First-principles data

formula & space group & system & functional & remark & energy of substitution [eV] \\
\hline
Mg$_3$La$_4$Y & P4/mmm & Sr$_\text{Y}$ center, 1 out of 4 & r²SCAN+D3(BJ)-ATM & - & 0.4 \\
InAl3PAs3 & P3m1 & S substituting for P (next to 3 Al and 1 In), 1 in 6 & MACE-MPA-0 (machine-learned potential) & - & -0.4 \\
VIrAl$_2$ & Fm$\bar{3}$m & Pt$_\text{Ir}$ center, 1 out of 8 & PET-OMat-S (machine-learned potential) & - & -0.2 \\
LaYPd$_2$ & P4/mmm & Pt$_\text{Pd}$ center, 1 out of 16 & HSE06 & doubtful: it includes the strain energy of another functional's geometry & -0.7 \\
La$_2$AgAl$_7$ & P4mm & Zn$_\text{Al}$ center (site 4 of 5), 1 out of 28 & r²SCAN+SOC & doubtful: it includes the strain energy of another functional's geometry & -0.2 \\
Sr2InSbO6 & C2/m & F substituting for O (3-fold site), 1 in 18 & PBEsol & - & -0.2 \\
Cu$_2$SnTe$_3$ & Imm2 & Hg$_\text{Cu}$ center, 1 out of 10 & r2SCAN & - & 0.5 \\
Au5Sn & R32 & Ta substituting for Au (next to 10 Au and 2 Sn), 1 in 20 & vdW-DF-cx & doubtful: it includes the strain energy of another functional's geometry & 0.6 \\
Nb2PdSi2 & P4/mbm & Ti substituting for Nb, 1 in 12 & PBEsol & - & -0.5 \\
Ti2MoCo & Fm-3m & Hf substituting for Ti, 1 in 16 & r2SCAN & - & 0.3 \\
ordered In$_{0.75}$Al$_{0.25}$As$_{0.25}$Sb$_{0.75}$ & P3m1 & Si$_\text{As}$ center, 1 out of 4 & MACE-MPA-0 (machine-learned potential) & - & 1.2 \\
NbVCo$_2$Ge$_2$ & Pm & Fe$_\text{Co}$ center (site 1 of 8), 1 out of 16 & MACE-MPA-0+D3(BJ) (machine-learned potential) & - & 0.2 \\